Simulation summary

GaCaSrGeN (#11), T = 300 K by r²SCAN → upper cut-off frequency enclosing 50% of the integrated spectral thermal conductivity κ(ω) for 100 nm grains 64 cm^-1, upper cut-off frequency enclosing 90% of the integrated spectral thermal conductivity κ(ω) for 100 nm grains 127 cm^-1
AlKH4P4O14 (#2) by r²SCAN+rVV10 → average phonon frequency of the K atoms 127 cm^-1, average phonon frequency of the Al atoms 418 cm^-1, average phonon frequency of the H atoms 1561 cm^-1, average phonon frequency of the P atoms 647 cm^-1, average phonon frequency of the O atoms 537 cm^-1